With r²SCAN with HSE06 band edges, we obtain for a S_N center in WSrON2 (P1) (site 1a at 0.26 0.71 0.74) (remark: further charges may be stable) a free-to-bound emission linewidth at 300 K (hole capture in charge state -1) of 0.28 eV.

Calculations on vanadium incorporated on the copper sublattice in CdCuAgSiS4 (I-4) with r²SCAN with HSE06 band edges yield a PL FWHM (300 K, electron capture, initial charge +2) of 0.34 eV.

With r²SCAN with HSE06 band edges, we obtain for a Cl_O center in BiTeO4 (C2) (site 4c at 0.1 0.3 0.36) a free-to-bound emission linewidth at 300 K (hole capture in charge state -1) of 0.63 eV.

Calculations on a H_i center in SrSb2F12 (P-1) with r²SCAN+rVV10 with HSE06 band edges (remark: further charges may be stable) yield a free-to-bound emission linewidth at 300 K (hole capture in charge state -1) of 0.80 eV.

Calculations on an O_i center in magnesium ditantalate (Pbcn) with r²SCAN with HSE06 band edges yield a PL FWHM (300 K, electron capture, initial charge +1) of 0.77 eV.

With r²SCAN with HSE06 band edges, we obtain for a Cr_In center in In2C3N6 (R-3c) (remark: further charges may be stable) a PL FWHM (300 K, electron capture, initial charge +1) of 0.52 eV.

Calculations on a Ni_Mg center in clinoenstatite (magnesium metasilicate) (site 4e at 0.25 0.65 0.47) with hybrid DFT (HSE06) yield a PL FWHM (300 K, electron capture, initial charge +1) of 0.84 eV.

With r²SCAN+rVV10 with HSE06 band edges, we obtain for a F_Se center in InSe3 (P1) (site 1a at 0.56 0.9 0.86) a free-to-bound emission linewidth at 300 K (hole capture in charge state 0) of 0.35 eV.

Calculations on O vacancy in Y2ZnO4 (C2/m) (site 4i at 0.08 0 0.65) with r²SCAN with HSE06 band edges (remark: further charges may be stable) yield a free-to-bound emission linewidth at 300 K (hole capture in charge state +1) of 0.66 eV.

With r²SCAN+rVV10 with HSE06 band edges, we obtain for a Mg_As center in MgRbAsI6 (P312) (remark: further charges may be stable) a PL FWHM (300 K, electron capture, initial charge 0) of 0.60 eV.

Calculations on a Ru_i center in 4H-carborundum with hybrid DFT (HSE06) yield a free-to-bound emission linewidth at 300 K (hole capture in charge state +1) of 0.43 eV.

Calculations on a Va_Ga center in zinc-blende gallium(III) phosphide with r²SCAN with HSE06 band edges (remark: further charges may be stable) yield a free-to-bound emission linewidth at 300 K (hole capture in charge state 0) of 0.32 eV.